DFT results

compound  system  theory  remark  activation barrier (from the adsorbed state) [eV]  transition-state energy (relative to the separated reactants) [eV]  reverse barrier [eV]
amorphous SiO2 with 4.1 OH per nm²  etch step (*O)3SiCl + HF(g) → (*O)2SiClF + *OH (HF breaking the Si-O back bond), at the Si that starts bonded to O at 1.61, O at 1.63, O at 1.64 and Cl at 2.01 Å, whose 1.64 Å bond breaks, 1.45 nm² cell  r2SCAN+rVV10  this method missed its lab check on barriers; one patch of a glass that a learned potential made; one site of one small amorphous model; the surface is metastable, as it has a lower form  1.31  0.64  1.93